DFT results

## monoclinic Sr2NiIrO6 in C2/m, No. 12
r2SCAN+U results
density: 7.12 g/cm³
formation energy with respect to competing phases: -39 meV/atom

## monoclinic SrRuOF4 in C2/c, No. 15
DFT-r2SCAN results
density: 4.23 g/cm³
formation energy with respect to competing phases: 66 meV/atom
cohesive energy: 4.80 eV per atom

## tetragonal MnNi4H4 in I4/m, No. 87
DFT-r2SCAN results
density: 7.62 g/cm³
cohesive energy: 3.55 eV per atom
total DOS at the Fermi energy: 0.287 per eV per atom

## triclinic MnTcO3 in P-1, No. 2
r2SCAN+U results
density: 5.94 g/cm³

## orthorhombic RbPbBr3 in Pnma, No. 62
r2SCAN+rVV10 results
density: 5.11 g/cm³
formation energy with respect to competing phases: 2 meV/atom
cohesive energy: 3.13 eV per atom

## orthorhombic BaSr2Au2As2 in Immm, No. 71
DFT-PBE results
density: 7.06 g/cm³
formation energy with respect to competing phases: 32 meV/atom
cohesive energy: 3.39 eV per atom
total DOS at the Fermi energy: 0.11 per eV per atom

## LiRhGe in P4/nmm
DFT-PBE results
density: 5.96 g/cm³
formation energy with respect to competing phases: -49 meV/atom
cohesive energy: 4.26 eV per atom
total DOS at the Fermi energy: 0.21 per eV per atom

## tetragonal LiNiOF in P4/nmm, No. 129
r2SCAN+U results
density: 4.79 g/cm³
formation energy with respect to competing phases: 29 meV/atom

## monoclinic Cd2Co3O8 in C2/m, No. 12
DFT-r2SCAN results
density: 6.28 g/cm³
cohesive energy: 4.19 eV per atom

## tetragonal Th3CuSb6 in P4/nmm, No. 129
DFT-r2SCAN results
density: 8.98 g/cm³
formation energy with respect to competing phases: 32 meV/atom
cohesive energy: 4.52 eV per atom
total DOS at the Fermi energy: 0.36 per eV per atom

## orthorhombic CuSi4P3 in Amm2, No. 38
DFT-r2SCAN results
density: 3.03 g/cm³
cohesive energy: 4.28 eV per atom
total DOS at the Fermi energy: 0.053 per eV per atom

## tetragonal EuRhAsH in P4/nmm, No. 129
DFT-r2SCAN results
density: 8.32 g/cm³
formation energy with respect to competing phases: -41 meV/atom
cohesive energy: 4.13 eV per atom
total DOS at the Fermi energy: 0.45 per eV per atom

## orthorhombic MnAu2 in Pnma, No. 62
DFT-r2SCAN results
density: 14.77 g/cm³
formation energy with respect to competing phases: 51 meV/atom
cohesive energy: 3.61 eV per atom
total DOS at the Fermi energy: 0.36 per eV per atom
lab value: MnAu2 (body-centred tetragonal, I4/mmm): density = 15.33 g/cm³ (powder, Debye-Scherrer X-ray diffraction)

## cubic LaMgAg2 in Fm-3m, No. 225
DFT-PBE results
density: 6.55 g/cm³
formation energy with respect to competing phases: 17 meV/atom
cohesive energy: 2.98 eV per atom
total DOS at the Fermi energy: 1.15 per eV per atom

## cubic Nb6InSn in F4132, No. 210
DFT-PBE results
density: 8.71 g/cm³
formation energy with respect to competing phases: 15 meV/atom
cohesive energy: 6.00 eV per atom
total DOS at the Fermi energy: 1.91 per eV per atom

## Zr3ON3I in Cmcm
DFT-r2SCAN results
density: 6.01 g/cm³
formation energy with respect to competing phases: 64 meV/atom
cohesive energy: 6.50 eV per atom